DFT results

Calculations on a-In-Ga-O (In:Ga = 1:2) containing an H_i defect (site mean) with HSE06 + transition-state theory with r²SCAN prefactors (remark: a learned potential made the glass; not checked against measurements; in r2SCAN it would probably ionise first at some sites; a larger cell would probably lower r2SCAN's barrier at most sites) yield a base-10 logarithm of the transition-state-theory rate (per second) for metal-bound H to hydroxyl conversion over the lowest barrier, q = -1, 100 °C of -3.0, a base-10 logarithm of the transition-state-theory rate (per second) for metal-bound H to hydroxyl conversion over the lowest barrier, q = -1, 250 °C of 1.7 and a base-10 logarithm of the transition-state-theory rate (per second) for metal-bound H to hydroxyl conversion over the lowest barrier, q = -1, 400 °C of 4.3.
With RPBE//rev-vdW-DF2, we obtain for the dissociation of adsorbed SiH$_2$F$_2$ into adsorbed SiHF$_2$ and H on Mo(321) (remark: it probably has a faster way to split) a reaction barrier measured from the adsorbed reactant of 0.03 eV and a transition-state energy referenced to the vapor-phase reactant of -1.32 eV.
With PBE0-D3(BJ), we obtain for the gas-phase reaction W(CH3)6 → W(CH2)(CH3)4 + CH4 (remark: not checked against measurements; a species has a lower, rearranged form) an enthalpy change for the reaction at 298 K of -0.5 kJ/mol and a ΔS at 298 K and 1 bar of 167 J/(mol K).
With r²SCAN on HSE06 geometries, we obtain for a Rh$_{\mathrm{i}}$ center in diamond cubic Si (Fd-3m, #227) (charge 0, spin 1/2, about C2v symmetry, nucleus: Si with 4 Si at 2.35 to 2.36 Å, 4.44 Å from the atom with the most spin, mean of 4 alike) (remark: sensitive to the k-mesh) a spin density integrated over the atom's Voronoi cell of 0.014 electrons.